DFT results

With r2SCAN ΔSCF on r2SCAN+rVV10 geometries, we obtain for a surface O atom (bonded to 2 Ga, and to In of the adsorbate; 0.3 Å below the adsorbate-free surface's top heavy atom) beside intact adsorbed (3-dimethylaminopropyl)dimethylindium on clean a-InGaZnO4 slab (θ = 0.86 nm⁻²) (remark: its lab check passed, but had no case like this; one small patch, and a learned potential made the glass; partly dissociated, with a bond stretched by over 18%; at best metastable, as a reacted form is lower) a binding energy Eb of the oxygen 1s level with respect to the vacuum level of the surface without adsorbates (calibrated to one measured line) of 536.10 eV, an EB(O 1s) − EB(substrate O 1s) of 0.06 eV, an initial-state component of the O 1s binding energy shift with respect to the substrate line of -0.03 eV and a screening component of the substrate-referenced oxygen 1s binding-energy shift of 0.09 eV. With LAK + Boltzmann transport with a constant mean free path, we obtain for V3B4 in Immm (r2SCAN structure, axes a < b < c) (remark: the same calculation in r2SCAN missed its lab check) a normal Hall coefficient at 295 K (low field along a, negative for n-type conduction) of -2.22 ×10⁻¹⁰ m³/C, an ordinary Hall effect (OHE) coefficient in a weak b-axis magnetic field at 295 K (negative for electrons) of -0.595 ×10⁻¹⁰ m³/C, an ordinary weak-field Hall coefficient at 295 K with the field along the c axis (negative for electron-like carriers) of -1.44 ×10⁻¹⁰ m³/C and a 295 K ordinary Hall coeff. (low field, avg. over directions, − for electrons, + for holes) of -1.42 ×10⁻¹⁰ m³/C. With PBEsol on rescaled r2SCAN geometries, we obtain for a freestanding 0.8-nm-diameter nanowire oriented along the [110] direction of IrAl in Pm-3m, No. 221 (periodic Al8Ir8 cell of 16 atoms, current parallel to the wire, at 300 K) (remark: not checked against measurements) a ballistic conductance for a Fermi level shift of -0.2 eV of 4.10 G₀, a ballistic conductance for a Fermi level shift of -0.1 eV of 4.01 G₀, a ballistic conductance for a Fermi level shift of +0.1 eV of 5.04 G₀ and a ballistic conductance for a Fermi level shift of +0.2 eV of 5.85 G₀. With rev-vdW-DF2, we obtain for the reaction Ir(EtCp)(cod)* → Ir(EtCp)* + cod* on Ir(111) precovered with 7.4 O per nm² (1.61 nm² cell, cod: 1,5-cyclooctadiene) (remark: DFT didn't follow the whole path) a breaking Ir-C bond distance at the TS of 2.12 Å, an imaginary frequency of the transition state (magnitude, rigid slab) of 132 1/cm, a net adsorbate charge at the transition state from Bader analysis of 0.66 e and a zero-point energy contribution to the forward activation barrier of -0.09 eV. Calculations on the Mo/o-Hf0.5Zr0.5O2/Mo stack in short circuit ((001)-oriented Pca2_1 film, (110)-oriented metal) (8 cation planes thick, ordered alloy, bcc Mo strained to fit the film, abrupt single-domain model, polarization counted from cubic fluorite, with 1/6 O removed for each outermost cation at its top interface, polarized away from the top interface) with LDA on r2SCAN+rVV10 geometries (remark: not checked against measurements; includes any change in the interface's reconstruction) yield a relative formation energy ΔEf (stoichiometric interface as zero, O2 reservoir at 0 K, uncorrected) of 4.69 eV per O removed. Calculations on Na on Zn's site next to interstitial H in wurtzite ZnO in P63mc (charge 0, Cs symmetry, local vibrational mode: the 2nd highest of 4, a bend or wag of H across its bond to O) with RPBE at r2SCAN's lattice yield an ω_harm of 865 1/cm. With PBE0-D3(BJ), we obtain for the gas-phase reaction In(iBu)3 → InH(iBu)2 + Me2C=CH2 (remark: not checked against measurements) a reaction enthalpy change, ΔH_rxn (298 K) of 90.3 kJ mol⁻¹ and a reaction entropy at 298 K and 1 bar of 166 J/(mol K). With PBEsol on rescaled r2SCAN geometries, we obtain for the Vac_Zr⁰ defect in zirconium diboride (ZrB2) in P6/mmm, No. 191 (μ_Zr taken from the elemental phase) (remark: not checked against measurements) an E_form of 5.70 eV. With harmonic transition-state theory on optB88-vdW//rev-vdW-DF2, we obtain for splitting of chemisorbed SiClCH2CHCH2 into adsorbed SiCH2CHCH2 and a chlorine adatom on Si-terminated NiSi2(111) (remark: the same calculation in rev-vdW-DF2 missed its lab check on barriers) a log₁₀ of the forward rate constant kf (s⁻¹) at 200 °C of 6.6, a log₁₀ of the forward rate constant kf (s⁻¹) at 300 °C of 7.6, a log₁₀ of the forward rate constant kf (s⁻¹) at 400 °C of 8.4 and a log10(k_rev/s⁻¹) at 300 °C, per site at unit coverages of 6.9. With RPBE//rev-vdW-DF2, we obtain for SiH2OC(CH3)(CHC(CH3)(O)) on the Si-terminated PtSi(011) surface (b < a < c) (remark: the same calculation in rev-vdW-DF2 missed its lab check; some starts fell apart, so it may be short-lived) a formation energy ΔEf with respect to gaseous CH4, H2O, SiH4 and H2 of 4.98 eV. Calculations on the splitting of surface-bound SiO into adsorbed oxygen and silicon atoms on Si-terminated tetragonal WSi2(112) with harmonic transition-state theory on r2SCAN+rVV10//rev-vdW-DF2 (remark: the same calculation in rev-vdW-DF2 missed its lab check on barriers) yield a log₁₀ of the forward rate constant kf (s⁻¹) at 200 °C of 9.1, a log₁₀ of the forward rate constant kf (s⁻¹) at 300 °C of 9.7, a log₁₀ of the forward rate constant kf (s⁻¹) at 400 °C of 10.1 and a log10 γ at 300 °C, γ = reaction probability per gas-surface collision of 0.0. Calculations on hydrogen-assisted abstraction RhCl(PF3)2* + H* → Rh(PF3)2* + HCl* on Rh(111) precovered with 12.7 H per nm² (periodic surface cell of 1.57 square nanometres) with r2SCAN+rVV10//rev-vdW-DF2 (remark: the same calculation in rev-vdW-DF2 missed its lab check on clean surfaces' barriers; the slab's lower magnetic state isn't used; the clean surface's cell may differ in width; the clean surface's value is doubtful) yield a transition-state energy relative to that on the clean surface, both referenced to the gas phase of 0.31 eV. Calculations on a single Cl atom interacting with a free-standing graphene sheet with one C vacancy with rev-vdW-DF2 on r2SCAN+rVV10 geometries (remark: r2SCAN+rVV10 missed the one such barrier measured; the atom probably desorbs more easily than it passes; partly strain, at r2SCAN+rVV10's lattice constant) yield a penetration barrier through the sheet from the landing site of 4.25 eV. With ωB97X-D3(BJ), we obtain for the gas-phase ligand exchange Si(CH3)3(N(CH3)2) + Si2H6 → SiH(CH3)3 + CH3N(CH3)SiH2SiH3 a length of the reacting Si–N bond in the first reactant of 1.74 Å, a Mayer bond order of the reacting Si-N bond in the first reactant of 1.07, a q(Si) (Hirshfeld, reactant 1) of 0.41 e, a reacting Si-H bond distance in reactant 2 of 1.49 Å, a Mayer bond order of the reacting Si-H bond in the second reactant of 0.95 and a Hirshfeld charge of the reacting Si atom in the second reactant of 0.2 e. Calculations on the Mg_Be defect in wurtzite beryllium oxide in P63mc, No. 186 (zero net charge) with PBEsol yield a smallest eigenvalue of the on-site force-constant matrix of Mg of 19.0 eV/Å², an on-site force constant of Mg along the intermediate principal axis of 22.3 eV/Å² and a Mg self-force constant along the stiffest principal axis of 22.3 eV/Å². With r2SCAN, we obtain for Al on Zr's site next to interstitial H in HfZrO4 in Pc (polar orthorhombic phase, Hf and Zr in alternate (001) planes, charge -2, atom: Al with 6 O at 1.91 to 2.07 Å, part of the defect) a net Bader charge on Al in the ground state of 2.52 e. Calculations on S on N's site next to interstitial N in wurtzite GaN in P63mc (charge 0, Cs symmetry, local vibrational mode: the 4th highest of 4, shared by the defect's N and S, in a phonon gap) with r2SCAN (remark: its lab check passed, but had no case like this) yield a vibrational isotope shift Δν in the harmonic approximation with the defect's S changed from ³²S to ³⁴S of -1.6 1/cm and a harmonic wavenumber shift Δν for ¹⁵N-for-¹⁴N substitution at the defect's nitrogen atom of -5.2 1/cm. Calculations on an F atom (in F5Mo; bonded to Mo; F-Mo 1.91 Å) of the adsorbed product of the step N-H* + MoF6 → N-MoF5* + HF on β-Si3N4(0001) slab terminated by 6.0 NH2 and 6.0 NH per square nanometer of surface (θ = 0.67 nm⁻²) with PBEsol ΔSCF on r2SCAN+rVV10 geometries (remark: its lab check passed, but had no case like this; the product may have lower forms; less sure, as electrons probably drifted into a level that the hole pulls down) yield a binding energy Eb of the fluorine 1s level with respect to the vacuum level of the surface without adsorbates (calibrated to one measured line) of 686.83 eV. With transition-state theory on HSE06-D3(BJ)//r2SCAN+rVV10 with a CCSD(T) cluster correction, we obtain for the reaction SiH2Cl2(g) → SiH2Cl* + Cl* (dissociative adsorption) at two bonded surface atoms (bare Ge and bare Ge) on otherwise H-saturated Si(110) (1.25 nm² simulation cell) (remark: r2SCAN+rVV10 missed its lab check on barriers) a lg(r/s⁻¹) per free surface site, gas → TS, 1 Torr, 400 °C of 0.1, a lg(r/s⁻¹) per free surface site, gas → TS, 1 Torr, 600 °C of 0.4, a lg(r/s⁻¹) per free surface site, gas → TS, 1 Torr, 800 °C of 0.6, a lg(r/s⁻¹) per free surface site, gas → TS, 1 Torr, 1000 °C of 0.8, a log10[k(400 °C)/s⁻¹], starting from the adsorbed state of 8.2 and a log10[k(600 °C)/s⁻¹], starting from the adsorbed state of 9.0. With RPBE ΔSCF on r2SCAN+rVV10 geometries, we obtain for a surface Ti atom (bonded to 3 O and 3 N; 0.9 Å below the surface's top heavy atom; one of 12 alike) of TiN(111), with a full layer of O in the places of the next N (remark: its lab check passed, but had no case like this; an idealized termination) an EB(Ti 2p3/2) − EB(substrate Ti 2p3/2) of 0.59 eV. With transition-state theory on r2SCAN+rVV10, we obtain for the reaction [C5H7O2]* + HfI4 → I* + [C5H7O2]HfI3* at a full inhibitor layer of acetylacetone (enol) (bound by Hacac + OH* → C5H7O2* + H2O; 3.3 per nm²), less one molecule per cell, on amorphous HfO2 with 6.7×10¹⁴ OH/cm² (surface cell area 1.19 nm², p = 10 Pa) (remark: not checked against measurements; from a constrained structure, not a true saddle; one patch of a glass that a learned potential made; the constraint may raise the top; the product can fall back, so it assumes a further step that takes 1 s; with estimated vibrations) a lg(r_net / s⁻¹) per site, competing pathways excluded, T = 150 °C of -16.7, a lg(r_net / s⁻¹) per site, competing pathways excluded, T = 250 °C of -14.7 and a lg(r_net / s⁻¹) per site, competing pathways excluded, T = 350 °C of -14.7. With transition-state theory on HSE06-D3(BJ)//r2SCAN+rVV10, we obtain for the reaction SiH2Cl2(g) → SiHCl2* + H* (dissociative adsorption) at the two atoms of one dimer (bare Si and bare Si) on clean Si(001)-2×1 at an in-plane strain of −1.5% (2.29 nm² simulation cell) (remark: r2SCAN+rVV10 missed its lab check on barriers) a log10[k(800 °C)/s⁻¹], starting from the adsorbed state of 10.5 and a log10[k(1000 °C)/s⁻¹], starting from the adsorbed state of 10.7. Calculations on vacancy-mediated Pd diffusion on the Ag sublattice in silver (Ag) in Fm-3m, No. 225 (path: the lowest for long-range travel) with PBEsol (remark: a rival form or path lies close; this method missed its lab check) yield a lowest principal component of the activation elastic dipole tensor, transition state minus the orientation average of the ground state (positive if the crystal expands) of -0.2 eV, an intermediate principal value of the saddle-point elastic dipole tensor relative to the orientation-averaged ground state (positive = expansive) of 0.2 eV and a max. principal value of the migration dipole tensor, transition state minus orientational average of the ground state (> 0 for expansion) of 6.3 eV. With PBE0-D3(BJ)//ωB97X-D3(BJ), we obtain for the gas-phase dissociative ionization e⁻ + ZnH(tBu) → ZnH + tBu⁺ + 2 e⁻ (remark: not checked against measurements) a reaction threshold energy from thermochemistry at 0 K of 9.08 eV. Calculations on a pair of neutral Mo and Bi atoms in vacuum (lowest electronic state found, relative to the separated-atom limit) with scalar-relativistic PBE0 (remark: not checked against measurements) yield an interaction energy at a separation of 0.4 Å of 7922.8 eV, an interaction energy at a separation of 0.45 Å of 5541.8 eV, an interaction energy at a separation of 0.5 Å of 3985.9 eV, an interaction energy at a separation of 0.6 Å of 2214.7 eV, an interaction energy at a separation of 0.7 Å of 1293.4 eV and an interaction energy at a separation of 0.8 Å of 770.6 eV. Calculations on HCl/SiO2(0001) (α-quartz, 4.9 molecules nm⁻² adsorbed on the clean siloxane-bridged surface) (in-plane supercell area: 1.44 nm2) with r2SCAN+rVV10 (remark: a rebuilt layer, which a real surface needn't reach) yield a Q_Bader (mean) of added H bound to 1 O of 0.63 e and a r(H-O), average bond length for added H atoms bonded to 1 O of 0.965 Å. Calculations on the gas-phase reaction HfCp2Cl2 + Si(OH)2(OSiH3)2 → Hf(OSi(OH)(OSiH3)2)CpCl2 + CpH (second reactant: a molecular model of a geminal silanol; surface modeled: silica) with ωB97X-D3(BJ) yield an entropy of reaction at 298 K and 1 bar of -1.0 J/(mol K) and a zero-point energy correction to the reaction enthalpy of -4.6 kJ mol⁻¹. Calculations on the gas-phase reaction MoH2Cp2 + Si(NH2)4 → MoH(NH2)Cp2 + SiH(NH2)3 (second reactant: a molecular model of an amino group; surface modeled: silicon nitride) with PW6B95-D3(BJ)//ωB97X-D3(BJ) (remark: not checked against measurements) yield an activation enthalpy at 298 K relative to the separated reactants on the singlet surface of 213.4 kJ mol⁻¹. With RPBE on r2SCAN geometries, we obtain for Zn diffusion via vacancies in hafnium nitride (HfN) in Fm-3m, No. 225 (Hf sublattice, paired with V_Hf, rich limits at the elemental references or the onset of spontaneous vacancy formation, other compounds not considered) (remark: the same calculation in r2SCAN missed its lab check; diffusion in real samples may be far faster) an activation energy for diffusion including vacancy formation in the hafnium-rich limit of 4.18 eV and an activation energy for diffusion including vacancy formation in the nitrogen-rich limit of 3.42 eV. Calculations on BHF on Mo(321) with r2SCAN+rVV10//rev-vdW-DF2 (remark: the same calculation in rev-vdW-DF2 missed its lab check) yield an energy of formation from BH3(g), HF(g) and H2(g) of -3.43 eV. Calculations on an N vacancy with added O near the interface of Al2O3 on GaN(0001) (1.5 Å inside GaN from interface 1, Al2O3/GaN on the (0001) Ga face) with r2SCAN (remark: one site in one model; the defect moves or rebonds away from this site; includes a wider rearrangement of the stack; not checked against measurements) yield a binding energy Eb referenced to an isolated O atom, positive for a bound state, with the defect charge unchanged at +1 of 7.09 eV, a binding energy of O in the p-type limit (EF at the GaN VBM, free-atom reference, positive if bound) of 5.35 eV, an energy gain on capture of a neutral O atom from vacuum (Fermi level at the centre of the GaN gap, positive if exothermic) of 7.09 eV and a binding energy with respect to free atomic oxygen for a Fermi level at the GaN conduction-band edge (positive means favourable) of 7.09 eV. With ωB97M-V//ωB97X-D3(BJ), we obtain for the gas-phase dissociative ionization e⁻ + RhMe(CO)4 → Rh(CO)4 + CH3⁺ + 2 e⁻ (remark: not checked against measurements) a reaction threshold energy from thermochemistry at 0 K of 11.78 eV.